{"compound": "Ta2C (tantalum carbide)", "space_group": "P-3m1", "system": "diffusion of interstitial boron, in the slowest direction, along [001]", "method": "r²SCAN+rVV10 + harmonic transition-state theory on rescaled r²SCAN geometries and vibrations", "remark": "not checked against measurements; one saddle of the network is mostly a move of host atoms, with an assumed prefactor; a lower path may have been missed", "base-10 logarithm of the diffusivity D (m²/s) at 100 °C": -57.9, "base-10 logarithm of the diffusivity D (m²/s) at 400 °C": -34.9, "base-10 logarithm of the diffusivity D (m²/s) at 800 °C": -24.3, "activation energy for diffusion from the Arrhenius slope at 400 °C [eV]": 3.82, "base-10 logarithm of the Arrhenius prefactor for diffusion in m²/s at 400 °C": -6.3}
{"compound": "TiB2 (titanium boride)", "space_group": "P6/mmm", "system": "diffusion of interstitial fluorine, in the fastest direction, within the (001) plane", "method": "r²SCAN+rVV10 + harmonic transition-state theory on rescaled r²SCAN geometries and vibrations", "remark": "not checked against measurements; most of the impurity would be trapped at vacancies, so a measured diffusivity would be lower", "base-10 logarithm of the diffusivity D (m²/s) at 100 °C": -22.8, "base-10 logarithm of the diffusivity D (m²/s) at 400 °C": -15.5, "base-10 logarithm of the diffusivity D (m²/s) at 800 °C": -12.1, "activation energy for diffusion from the Arrhenius slope at 400 °C [eV]": 1.22, "base-10 logarithm of the Arrhenius prefactor for diffusion in m²/s at 400 °C": -6.3}
{"compound": "Ni3Si", "space_group": "Pm-3m", "system": "Ar migration by the interstitial mechanism, at rest Ar takes a site of Si and pushes that atom out", "method": "PBEsol + harmonic transition-state theory on rescaled r²SCAN geometries and vibrations", "remark": "not checked against measurements; the lowest interstitial has a host atom off its site, which may take a high barrier to reach; in the undisturbed crystal it would dissolve less, bind to vacancies more strongly and perhaps move faster; the small cell strains the interstitial, raising its energy; the small cell strains the saddle, raising its energy; most of the impurity would be trapped at vacancies, so a measured diffusivity would be lower; reaching this path from the most stable site may cost more", "base-10 logarithm of the diffusivity D (m²/s) at 100 °C": -13.8, "base-10 logarithm of the diffusivity D (m²/s) at 400 °C": -11.3, "base-10 logarithm of the diffusivity D (m²/s) at 800 °C": -10.2, "activation energy for diffusion from the Arrhenius slope at 400 °C [eV]": 0.42, "base-10 logarithm of the Arrhenius prefactor for diffusion in m²/s at 400 °C": -8.2}
{"compound": "Ru", "space_group": "P6_3/mmc", "system": "diffusion of interstitial argon, in the slowest direction, along [001]", "method": "r²SCAN+rVV10 + harmonic transition-state theory on rescaled r²SCAN geometries and vibrations", "remark": "not checked against measurements; the small cell strains the interstitial, raising its energy; the small cell strains the saddle, raising its energy; most of the impurity would be trapped at vacancies, so a measured diffusivity would be lower", "base-10 logarithm of the diffusivity D (m²/s) at 100 °C": -20.4, "base-10 logarithm of the diffusivity D (m²/s) at 400 °C": -14.1, "base-10 logarithm of the diffusivity D (m²/s) at 800 °C": -11.2, "activation energy for diffusion from the Arrhenius slope at 400 °C [eV]": 1.04, "base-10 logarithm of the Arrhenius prefactor for diffusion in m²/s at 400 °C": -6.3}
{"compound": "an extra S atom in amorphous TaN", "system": "mean over cells, no tunneling", "method": "RPBE + harmonic transition-state theory on rescaled r²SCAN geometries and vibrations", "remark": "not checked against measurements; the glass itself settled at a site, which makes this unsure; the glass itself settled at a saddle, which makes this unsure; a most stable site has a host atom moved to another place, and a lower one may have been missed; one hop may have a higher saddle; leaves out a cell with no converged saddle; for H in metallic glasses such barriers are mostly above the measured ones; a learned potential made the glass; may be off by several orders of magnitude", "decimal logarithm of diffusivity D in m²·s⁻¹ at T = 25 °C": -84.3, "decimal logarithm of diffusivity D in m²·s⁻¹ at T = 100 °C": -68.8, "decimal logarithm of diffusivity D in m²·s⁻¹ at T = 400 °C": -41.2}
{"compound": "Ta", "space_group": "P4_2/mnm", "system": "diffusion of interstitial helium, in the slowest direction, nearly isotropic", "method": "r²SCAN + harmonic transition-state theory", "remark": "not checked against measurements", "base-10 logarithm of the diffusivity D (m²/s) at 100 °C": -12.9, "base-10 logarithm of the diffusivity D (m²/s) at 400 °C": -10.0, "base-10 logarithm of the diffusivity D (m²/s) at 800 °C": -8.7, "activation energy for diffusion from the Arrhenius slope at 400 °C [eV]": 0.46, "base-10 logarithm of the Arrhenius prefactor for diffusion in m²/s at 400 °C": -6.5}
{"compound": "additional Br atom in a-TaN", "system": "mean over cells, no tunneling", "method": "r²SCAN + harmonic transition-state theory", "remark": "not checked against measurements; a saddle's energy may be too low, if the glass itself settled; a site's energy may be too low, if the glass itself settled; a most stable site has a host atom moved to another place, and a lower one may have been missed; mostly host atoms move at a saddle, so the prefactor is poor; a cell of the glass isn't fully settled; the settled glass's own saddles weren't calculated, which makes the barrier unsure; for H in metallic glasses such barriers are mostly above the measured ones; a learned potential made the glass; may be off by several orders of magnitude", "decimal logarithm of diffusivity D in m²·s⁻¹ at T = 25 °C": -96.4, "decimal logarithm of diffusivity D in m²·s⁻¹ at T = 100 °C": -78.5, "decimal logarithm of diffusivity D in m²·s⁻¹ at T = 400 °C": -46.8}
{"compound": "Co", "space_group": "P63/mmc", "system": "C migration by the interstitial mechanism, ferromagnetic, in the fastest direction, within the (001) plane", "method": "r²SCAN + harmonic transition-state theory on rescaled RPBE geometries and vibrations", "remark": "the same calculation in RPBE missed its lab check on diffusivities; this functional tends to overestimate metals' moments", "base-10 logarithm of the diffusivity D (m²/s) at 100 °C": -22.1, "base-10 logarithm of the diffusivity D (m²/s) at 400 °C": -14.8, "base-10 logarithm of the diffusivity D (m²/s) at 800 °C": -11.3, "activation energy for diffusion from the Arrhenius slope at 400 °C [eV]": 1.22, "base-10 logarithm of the Arrhenius prefactor for diffusion in m²/s at 400 °C": -5.6}
{"compound": "Hf", "space_group": "P63/mmc", "system": "F migration by the interstitial mechanism, in the fastest direction, nearly isotropic", "method": "RPBE + harmonic transition-state theory on rescaled r²SCAN geometries and vibrations", "remark": "not checked against measurements", "base-10 logarithm of the diffusivity D (m²/s) at 100 °C": -22.9, "base-10 logarithm of the diffusivity D (m²/s) at 400 °C": -15.6, "base-10 logarithm of the diffusivity D (m²/s) at 800 °C": -12.2, "activation energy for diffusion from the Arrhenius slope at 400 °C [eV]": 1.21, "base-10 logarithm of the Arrhenius prefactor for diffusion in m²/s at 400 °C": -6.5}
{"compound": "Ni", "space_group": "Fm-3m", "system": "diffusion of interstitial iodine, ferromagnetic, at rest I takes a site of Ni and pushes that atom out", "method": "r²SCAN + harmonic transition-state theory on rescaled RPBE geometries and vibrations", "remark": "not checked against measurements; the lowest interstitial has a host atom off its site, which may take a high barrier to reach; in the undisturbed crystal it would dissolve less, bind to vacancies more strongly and perhaps move faster; the small cell strains the interstitial, raising its energy; the small cell strains the saddle, raising its energy; this functional tends to overestimate metals' moments; most of the impurity would be trapped at vacancies, so a measured diffusivity would be lower", "base-10 logarithm of the diffusivity D (m²/s) at 100 °C": -20.2, "base-10 logarithm of the diffusivity D (m²/s) at 400 °C": -14.7, "base-10 logarithm of the diffusivity D (m²/s) at 800 °C": -12.2, "activation energy for diffusion from the Arrhenius slope at 400 °C [eV]": 0.91, "base-10 logarithm of the Arrhenius prefactor for diffusion in m²/s at 400 °C": -7.9}